DFT results

## trigonal Sn$_{6}$PtSr$_{2}$ (P$\bar{3}$m1)
DFT (r2SCAN) results
density of states within about 0.2 eV of the Fermi level: 0.420 states/eV per atom

## hexagonal Ge$_{3}$SiC$_{4}$ (P$\bar{6}$m2), point defect V$_{\mathrm{Ge}}$ (q = 0) (site 1 of 2), pure-element reservoirs, 32-atom supercell
r²SCAN+rVV10 results
formation energy: 7.09 eV

## NiO2 (R-3m), sheet, 1 layer
DFT (LDA) results
ionization potential: 8.35 eV

## Ba4SnF10 (I4/m)
vdW-DF-cx results
remark: doubtful: it includes the strain energy of another functional's geometry
formation energy: -3.79 eV/atom

## tetragonal Fe$_{2}$ThGe$_{2}$ (I4/mmm)
DFT (r2SCAN) results
lattice constant a: 4.114 Å
lattice constant c: 9.763 Å
measured: a = 4.098, c = 10.222 Å (ThCr2Si2 type)

## hexagonal Cu$_{3}$AgCo$_{3}$ (P6$_{3}$mc), point defect Mn$_{\mathrm{Cu}}$ (site 1 of 3), with 5.56% manganese
DFT (r2SCAN) results
density of states within about 0.4 eV of the Fermi level: 0.508 states/eV per atom
spin polarisation near the Fermi level: -47.33 %
largest spin moment on one atom: 3.714 μB

## Cu4PbGeS4Se2 (Cm)
PET-OMat-S (machine-learned potential) results
formation energy: -0.26 eV/atom

## Ta3Nb4Mo (Im-3m)
PET-OMat-S (machine-learned potential) results
energy of mixing from Ta3Mo5 and Ta3Nb5 in the Im-3m structure: 15.06 meV/atom
Poisson's ratio (Hill average): 0.449
longitudinal speed of sound in a polycrystal: 4.242 km/s
transverse speed of sound in a polycrystal: 1.286 km/s
elastic Debye temperature: 166.7 K